Computed values

DFT-PBEsol run on TbPtC2 in Amm2, No. 38 finished: volume = 13.6 Å³ per atom
optB88-vdW run on Cu3Rh in P63/mmc, No. 194 finished: density of states within about 0.2 eV of the Fermi level = 0.804 states/eV per atom
DFT-r2SCAN run on Na2TiN2 in P-3m1 finished: volume = 15.0 Å³ per atom
EAM (force field) run on MgZr4Co5 in P4/mmm finished: bulk modulus = 116 GPa
GW (G0W0@PBE) run on SnGe4Si7 in Cm, No. 8, ε_biax = -1% in the (010) plane (remark: doubtful) finished: theoretical band gap = 0.50 eV
DFT-r2SCAN run on Ni3CuAl2 in P3m1 finished: density of states within about 0.2 eV of the Fermi level = 0.675 states/eV per atom
HLE16 run on K3AgH4 in Imm2, No. 44 finished: mean electronic relative permittivity = 2.866, long-wavelength refractive index (mean over directions) = 1.693
optB88-vdW run on CaPdGa2Ge in I4mm, No. 107 finished: volume = 20.1 Å³ per atom